DFT results

compound & space group & system & functional & phonon frequency below which 50% of the heat is carried [cm^-1] & phonon frequency below which 90% of the heat is carried [cm^-1] \\
\hline
Ca2SnS4 & Pnma & at 600 K & r2SCAN+rVV10 & 38 & 112 \\
LiBeSb & P6_3mc & at T = 600 K & r²SCAN & 80 & 110 \\
α-vanadium pentoxide & - & at T = 600 K & r2SCAN+rVV10 & 100 & 607 \\
Sm2ThS5 & Pnma & at 600 K & r²SCAN & 36 & 105 \\
Sr2InRh3O8 & R3m & at T = 600 K & r²SCAN & 110 & 263 \\
BaNiNpO6 & C2 & at T = 600 K & r2SCAN+U & 49 & 257 \\
CuU3O10 & P-1 & at 600 K & r²SCAN & 48 & 332 \\
Cs2Mn3S4 & Ibam & at T = 300 K & r2SCAN+rVV10 & 37 & 132 \\
monoclinic scandium oxide & - & at T = 300 K & r²SCAN & 98 & 292 \\
Er3NiGaS7 & P6_3 & at T = 300 K & r²SCAN & 35 & 86 \\
Lu2O2(O2) & C2/m & at T = 300 K & r²SCAN & 74 & 153 \\
Ag2BeSiSe4 & I-4 & at T = 300 K & r²SCAN & 35 & 123 \\
SmVO4 (samarium vanadate) & I4_1/a & at T = 600 K & r²SCAN & 67 & 271 \\
MgO (magnesium oxide) & P6_3/mmc & at T = 600 K & r²SCAN & 242 & 408 \\
BaGdF5 (barium gadolinium fluoride) & C2/c & at T = 300 K & r²SCAN & 50 & 179 \\
KScSeS & R3m & at T = 600 K & r²SCAN & 75 & 164 \\
Y6IrO12 & R-3 & at T = 600 K & r²SCAN & 66 & 170 \\
MnZrSe4 & C2/m & at 600 K & r2SCAN+rVV10 & 42 & 103 \\
monoclinic indium monoselenide & - & at T = 600 K & r2SCAN+rVV10 & 37 & 85 \\
Hg2GeSiP4 & I-4 & at T = 300 K & r²SCAN & 29 & 132 \\
CaNbSbO6 & P-31c & at 300 K & r²SCAN & 63 & 180 \\
ilmenite-type sodium bismuthate & - & at T = 600 K & r²SCAN & 52 & 164 \\
norbergite (Mg3SiO4F2) & - & at T = 300 K & r²SCAN & 100 & 205 \\
CaGa2As2 & R-3m & at T = 300 K & r²SCAN & 66 & 142 \\